First-principles data

Within RPBE//r2SCAN+rVV10, the reaction H(g) + CH3* → CH2* + H2(g) (abstraction by a radical) at a surface Si atom on 3C-SiC(001)-2×1, otherwise covered with H (next to an H-covered Si atom, in-plane cell area 1.52 nm²) (remark: r2SCAN+rVV10 missed its lab check on barriers; a lower path may exist; the surface has already gained unpaired spins) is found to have an activation energy with respect to the adsorbed reactant of 0.77 eV.
The lithium–lithium complex (Li(Zn)–Li(Zn)) in InGaZnO4 (P2/m) (cation-ordered cell, M = 1 μB at charge -1, M = 0 μB at charge -2) was studied in HSE06 (remark: the pair isn't bound at some charges; from an extrapolated curve; such barriers missed their lab check, and real ones can be far lower), where its electron capture barrier from Marcus theory (initial charge state -1) equals 0.01 eV, its classical barrier for hole capture at charge state -2 (configuration-coordinate diagram) equals 0.00 eV and its Marcus barrier height for hole trapping at the defect with charge -2 equals 0.01 eV.
H2O2-driven scission of the Hf–O bond of Hf(OH)3–OTi(OH)3, a cluster model of doped or mixed HfO2, in aqueous solution without O–O scission (pathway with the entering group first bound to the metal, at 1 M etchant with 3 more explicit waters) was studied in r2SCAN-D4/SMD//B3LYP-D4 (remark: this method missed its lab check; the metal has fewer neighbors than in many solids, so may react far more easily than its film; the metal may hold too few waters; ωB97M-V's barriers on metals are below measured ones; forms with a further bridge, which can be much lower, were left out), where its overall free-energy barrier ΔG‡ (25 °C, largest climb from the reactants or any earlier minimum) equals 54.1 kJ mol⁻¹ and its log₁₀(k_TST/s⁻¹) per bond (25 °C, [etchant] = 1 M) equals 3.3.
Within HSE06 on r2SCAN+rVV10 geometries, O-deficient, Ca-doped monoclinic HfO2 (P21/c), 6.25% of cation sites holding Ca and 3.12% of O sites empty for charge neutrality (on a (001) polar-phase template at -2% epitaxial strain, in its own energetically favored orientation, one Hf30Ca2O62 quasirandom configuration) (remark: not checked against measurements) is found to have an energy above the polar Pca2_1 film of -31.3 meV per formula unit.